DFT results

[r2SCAN] LaNiPdGa (P6̄m2, no. 187): La-5d N(E_F) per eV per La atom = 0.64, La-4f N(E_F) per eV per La atom = 0.095, Ni-3d N(E_F) per eV per Ni atom = 0.47, Pd-4d N(E_F) per eV per Pd atom = 0.18, Ga-4s N(E_F) per eV per Ga atom = 0.041, Ga-4p N(E_F) per eV per Ga atom = 0.63
[r2SCAN] Ni₃Te₂Se₄ (C2/m, no. 12): Ni-3d N(E_F) per eV per Ni atom = 0.38, Te-5s N(E_F) per eV per Te atom = 0.021, Te-5p N(E_F) per eV per Te atom = 0.24, Se-4p N(E_F) per eV per Se atom = 0.32
[r2SCAN] Mg₅Ag₃In (P6₃/mcm, no. 193): Ag-4d N(E_F) per eV per Ag atom = 0.023, In-5s N(E_F) per eV per In atom = 0.11, In-5p N(E_F) per eV per In atom = 0.31
[r2SCAN] K₂Ag₃F₈ (P4/mmm, no. 123): Ag-4d N(E_F) per eV per Ag atom = 0.61, F-2p N(E_F) per eV per F atom = 0.17
[r2SCAN] CaLaIr2Al (Imm2): Ca-3d N(E_F) per eV per Ca atom = 0.17, La-5d N(E_F) per eV per La atom = 0.66, La-4f N(E_F) per eV per La atom = 0.080, Ir-5d N(E_F) per eV per Ir atom = 0.36, Al-3p N(E_F) per eV per Al atom = 0.51
[r2SCAN] TiNi₂Pd (P4/mmm, no. 123): Ti-3d N(E_F) per eV per Ti atom = 0.49, Ni-3d N(E_F) per eV per Ni atom = 0.099, Pd-4d N(E_F) per eV per Pd atom = 0.042
[r2SCAN] Th₂OsInPb (P2₁/m, no. 11): Pb-6p N(E_F) per eV per Pb atom = 0.40
[r2SCAN] Sc₂Zn₂Ga (C2/m, no. 12): Sc-3d N(E_F) per eV per Sc atom = 1.37, Zn-3d N(E_F) per eV per Zn atom = 0.019, Ga-4s N(E_F) per eV per Ga atom = 0.013, Ga-4p N(E_F) per eV per Ga atom = 0.29
[r2SCAN] Ta₅Pt₃ (Cmmm, no. 65): Ta-5d N(E_F) per eV per Ta atom = 0.87, Pt-5d N(E_F) per eV per Pt atom = 0.29
[r2SCAN] BaPt₅Ga₃ (Cmcm, no. 63): Ba-5d N(E_F) per eV per Ba atom = 0.30, Pt-5d N(E_F) per eV per Pt atom = 0.25, Ga-4s N(E_F) per eV per Ga atom = 0.057, Ga-4p N(E_F) per eV per Ga atom = 0.32
[r2SCAN] Ta₆Mn₅Co (Immm, no. 71): Ta-5d N(E_F) per eV per Ta atom = 0.18, Mn-3d N(E_F) per eV per Mn atom = 0.23, Co-3d N(E_F) per eV per Co atom = 0.17
[r2SCAN] Zn₅In (C2/m, no. 12): Zn-3d N(E_F) per eV per Zn atom = 0.007, In-5s N(E_F) per eV per In atom = 0.080, In-5p N(E_F) per eV per In atom = 0.34